DFT results

atomic oxygen on Ir(111) (weakest-bound of 3 O_ads per cell (5.2 nm⁻²), lowest-energy site, the rest coadsorbed) was studied in rev-vdW-DF2, where its magnitude of the largest host-atom displacement from all O in the simulation cell equals 0.04 Å and its lattice distortion energy of the host per cell, induced by all O atoms together equals 0.13 eV.
the saddle point for H migration into the Pt(111) surface (2.1 × 10¹⁴ H atoms/cm², between the preferred adsorption site and the preferred site up to 2.15 Å below the surface) was studied in rev-vdW-DF2, where its maximal displacement magnitude among host atoms equals 0.25 Å and its elastic strain energy stored in the host lattice equals 0.19 eV.